DFT results

Task: estimate the r2SCAN+D3(BJ) result for TiOCl (titanium(III) oxide chloride) [Pmmn] (-0.75% axial strain in the [010] direction) (remark: doubtful: the average over energy may be far from the value at the Fermi level itself, and can even change the other way).
Answer: D(E) averaged from about 0.2 eV below to about 0.2 eV above E<sub>F</sub> 0.509 states/eV per atom

Task: estimate the GGA-PBEsol result for Cu<sub>3</sub>BiO<sub>4</sub> [I-42m].
Answer: total magnetic moment per atom 0.05 μ_B/atom

Q: What does MACE-MPA-0 (machine-learned potential) give for ScAuGa [P-6m2]?
A: The frequency of the lowest Γ-point optical mode (negative values denote imaginary frequencies) is 72.05 1/cm.

Task: estimate the r²SCAN result for La2PtAuGa4Al8 [I4/mmm].
Answer: volume 19.1 Å³/atom

Q: What does r²SCAN give for Y5S6 [C2/m] (+3.38% shear strain between [010] and [001])?
A: The D(E) averaged from about 0.4 eV below to about 0.4 eV above E<sub>F</sub> is 0.352 states/eV per atom, the E(ε) − E(0) is 3.946 meV atom⁻¹ and the τ<sub>shear</sub> is 1.652 GPa.

Q: What does HSE give for Mg<sub>2</sub>LaTaO<sub>6</sub> [R-3] (at 10 gigapascals)?
A: The strong-absorption onset (α = 10 μm⁻¹) is 6.189 eV, the power reflection coefficient at 589 nm is 10.53 %, the n at 589 nm is 1.961, the k at 589 nm is 0.000, the n at 193 nm is 3.085 and the k at 193 nm is 0.581.

Q: What does TASK give for Sr4PbO5 [I4/mmm]?
A: The calculated band-gap energy is 1.85 eV.

Task: estimate the r²SCAN result for Ga4NAs2P [R3m] (at 5 GPa).
Answer: calculated band-gap energy 0.00 eV